crystal, case, functional, remark, "Ē(Re d, majority spin, VB) − E_VBM [eV]", bottom of the majority-spin Re d level in the valence band (above the valence band edge) [eV], "upper edge of the Re d states within the valence band in the majority-spin channel, referred to the VBM [eV]", majority-spin Re d-level occupancy in the VB [%], share on Re of the majority-spin Re d level in the valence band [%]
HfS2 (P-3m1) with Re on 2.08% of the Hf sites (3.1×10²⁰ cm⁻³), "bulk layered crystal, periodic array of neutral dopants, at the undoped r2SCAN+rVV10 lattice, no spin-orbit coupling", r²SCAN on r²SCAN+rVV10 geometries, not checked against measurements, -0.12, -0.24, -0.02, 100, 41